## Si(110), with one H on each top Si atom, etch step H2O2(g) → H2O (near the surface, with no covalent bond to it) + O (on the site's own Si and its neighbour Si), with the surface's Si-Si (the named bond) parted (the first reaction of H2O2 near the Si-Si chain bond of (*Si)(*SiH)2SiF), 1.25 nm² cell
r²SCAN+rVV10 results
zero-point energy correction to the barrier relative to the adsorbed reactant: -0.05 eV
zero-point correction to the barrier measured from the separated reactants: 0.00 eV
zero-point energy term in the adsorption energy of the pre-reaction complex: 0.04 eV
ΔZPE of reaction, from isolated reactants to product: 0.05 eV

## clean InAs(001)-(2×4)β2, reaction Ga(C2H5)3(g) → Ga(C2H5)2* + C2H5* (dissociative adsorption; Ga(C2H5)2 goes to the As atom and C2H5 to the In atom) at a threefold atom at the trench's edge and the dimer atom that it bears (bare In and bare As), surface cell area 2.96 nm²
r²SCAN+rVV10 results
ZPE correction to the activation barrier, relative to the adsorbed state: 0.00 eV
difference in zero-point energy between the transition state and the separated reactants: 0.01 eV
ZPE shift of the initial-state adsorption energy (before reaction): 0.01 eV
ΔZPE of reaction (separated reactants → product): 0.02 eV

## α-cristobalite SiO2(101) with a single-silanol density of 4.9 nm⁻², reaction O-AlH2(NEtMe2)* + NH3 → O-AlH(NH2)(NEtMe2)* + H2 (co-reactant's ligand exchange; following O-H* + AlH3(NEtMe2) → O-AlH2(NEtMe2)* + H2; the grafted Al is bonded to one O of the surface), 1.63 nm² surface cell
r²SCAN+rVV10 results
ZPE correction to the activation energy relative to the adsorbed state: -0.05 eV
zero-point vibrational energy (ZPVE) correction to the transition state energy with respect to the isolated reactants: 0.07 eV
ZPE(adsorbed pre-reaction complex) − ZPE(separated reactants): 0.12 eV
zero-point contribution to the reaction energy, with reactants and products each at infinite separation: -0.16 eV

## α-Al2O3(0001) bearing 15.3 bridging OH per nm² (hydroxylated), reaction O-H* + (O)2Zr(NEtMe)2* → (O)3Zr(NEtMe)* + HNEtMe (later ligand exchange; following O-H* + Zr(NEtMe)4 → O-Zr(NEtMe)3* + HNEtMe and then O-H* + O-Zr(NEtMe)3* → (O)2Zr(NEtMe)2* + HNEtMe; the grafted Zr is bonded to two O and one OH of the surface), 1.37 nm² surface cell
r²SCAN+rVV10 results
zero-point correction to the reaction barrier: -0.08 eV
ΔZPE (reactants → separated products): 0.02 eV

## hydrogen-terminated Ge(111) surface, reaction GeCl2(g) + H* → GeHCl2* (insertion in a surface bond) at a surface Ge atom, surface cell area 1.25 nm²
r²SCAN+rVV10 results
ZPE correction to the activation barrier, relative to the adsorbed state: -0.01 eV
difference in zero-point energy between the transition state and the separated reactants: -0.01 eV
ZPE shift of the initial-state adsorption energy (before reaction): 0.00 eV
ΔZPE of reaction (separated reactants → product): 0.05 eV

## (10-10) face of beta-Si3N4 carrying 4.5 NH2 and 4.5 NH groups per square nanometer, etch step (*N)2SiF2 + HF(g) → (*N)SiF3 + *NH (HF breaking the Si-N back bond; once the site has reacted with 1 HF), 1.32 nm² supercell
r²SCAN+rVV10 results
zero-point energy correction to the barrier relative to the adsorbed reactant: -0.04 eV
zero-point correction to the barrier measured from the separated reactants: 0.02 eV
zero-point energy term in the adsorption energy of the pre-reaction complex: 0.06 eV
ΔZPE of reaction, from isolated reactants to product: 0.13 eV

## diamond(100)-(2×1), with one H on each dimer atom, etch step H(g) → H (on its neighbour C), with the surface's C-C parted (the first reaction of H• near the C-C back bond of (*C)2(*CH)CH), 1.01 nm² cell
r²SCAN+rVV10 results
ZPE correction to the activation energy from the adsorbed state: 0.09 eV
ΔZPE‡ (separated reactants → TS): 0.12 eV
zero-point energy change upon adsorption prior to reaction: 0.03 eV
ΔZPE of reaction (separated reactants → product): 0.31 eV

## amorphous Ta2O5 with 4.7 OH/nm², reaction O-Ta(NtBu)(NEt2)2* + H2O → O-Ta(NtBu)(NEt2)(OH)* + HNEt2 (co-reactant's ligand exchange; following O-H* + Ta(NtBu)(NEt2)3 → O-Ta(NtBu)(NEt2)2* + HNEt2; the grafted Ta is bonded to one O of the surface), surface cell area 1.27 nm²
r²SCAN+rVV10 results
remark: one patch of a glass that a learned potential made; the starting surface has a lower form
ZPE correction to the activation barrier, relative to the adsorbed state: -0.12 eV
difference in zero-point energy between the transition state and the separated reactants: 0.00 eV
ZPE shift of the initial-state adsorption energy (before reaction): 0.12 eV
ΔE_ZPE of the overall reaction, from separated reactants to separated products: 0.09 eV

## otherwise clean Si0.5Ge0.5(001)-(2×1) strained to the Si lattice constant (−2.0%), reaction AsH* → As* + H* (decomposition of an adsorbed fragment; the group's H moves to a surface Si atom that is two bonds from its site) bridging the two atoms of one dimer (Si and Si), surface cell area 2.36 nm²
r²SCAN+rVV10 results
remark: one random arrangement of the alloy
E_ZPE(TS) − E_ZPE(initial state): -0.07 eV
ΔZPE of reaction: 0.02 eV

## hydroxylated monoclinic HfO2(-111), with 2.3 terminal OH, 2.3 bridging OH and 2.3 H2O per nm², reaction O-H* + Hf(NEtMe)4 → O-Hf(NEtMe)3* + HNEtMe (first ligand exchange), 1.31 nm² cell
r²SCAN+rVV10 results
remark: other bonds change too
ZPE correction to the activation energy relative to the adsorbed state: -0.05 eV
zero-point contribution to the reaction energy, with reactants and products each at infinite separation: -0.01 eV

## hydroxylated rutile-phase SnO2(110) bearing 4.7 terminal and 4.7 bridging OH groups per nm², reaction OH* + NH3 → NH2* + H2O (surface group's replacement), surface cell area 1.29 nm²
r²SCAN+rVV10 results
remark: sensitive to the slab's thickness
ZPE correction to the activation barrier, relative to the adsorbed state: -0.10 eV
difference in zero-point energy between the transition state and the separated reactants: 0.01 eV
ZPE shift of the initial-state adsorption energy (before reaction): 0.10 eV

## hydroxylated anatase TiO2(001), with 4.7 terminal OH per nm², reaction O-Ti(OEt)3* + H2O → O-Ti(OH)(OEt)2* + EtOH (co-reactant's ligand exchange; following O-H* + Ti(OEt)4 → O-Ti(OEt)3* + EtOH; the grafted Ti is bonded to one O and one OH of the surface), 1.28 nm² cell
r²SCAN+rVV10 results
ZPE correction to the activation barrier, relative to the adsorbed state: -0.12 eV
difference in zero-point energy between the transition state and the separated reactants: 0.00 eV
ZPE shift of the initial-state adsorption energy (before reaction): 0.13 eV
ΔE_ZPE of the overall reaction, from separated reactants to separated products: 0.04 eV